According to binary-encounter-Bethe (BEB) theory on G0W0 levels//ωB97X-D3(BJ), gaseous SeMe (name: methylselenium) (remark: not checked against measurements) has a total electron-impact ionization cross section at 70 eV of 7.80 Å², a total electron-impact ionization cross section at 100 eV of 7.27 Å², a total electron-impact ionization cross section at 200 eV of 5.43 Å², a total electron-impact ionization cross section at 500 eV of 3.04 Å² and a total electron-impact ionization cross section at 1000 eV of 1.81 Å². At the binary-encounter-Bethe (BEB) theory on G0W0 levels//ωB97X-D3(BJ) level, gaseous SiMeBr2 (name: dibromo(methyl)silicon) (remark: not checked against measurements) shows a total electron-impact ionization cross section at 70 eV of 15.1 Å², a total electron-impact ionization cross section at 100 eV of 14.0 Å², a total electron-impact ionization cross section at 200 eV of 10.5 Å², a total electron-impact ionization cross section at 500 eV of 5.84 Å² and a total electron-impact ionization cross section at 1000 eV of 3.47 Å². At the binary-encounter-Bethe (BEB) theory on G0W0 levels//ωB97X-D3(BJ) level, gaseous SiEtCl2 (name: dichloro(ethyl)silicon) (remark: not checked against measurements) shows a total electron-impact ionization cross section at 70 eV of 16.0 Å², a total electron-impact ionization cross section at 100 eV of 15.3 Å², a total electron-impact ionization cross section at 200 eV of 11.7 Å², a total electron-impact ionization cross section at 500 eV of 6.65 Å² and a total electron-impact ionization cross section at 1000 eV of 3.98 Å². At the binary-encounter-Bethe (BEB) theory on G0W0 levels//ωB97X-D3(BJ) level, gaseous ZnH(NH2) (name: amidohydridozinc) (remark: not checked against measurements) shows a total electron-impact ionization cross section at 70 eV of 6.23 Å², a total electron-impact ionization cross section at 100 eV of 6.27 Å², a total electron-impact ionization cross section at 200 eV of 5.46 Å², a total electron-impact ionization cross section at 500 eV of 3.63 Å² and a total electron-impact ionization cross section at 1000 eV of 2.35 Å².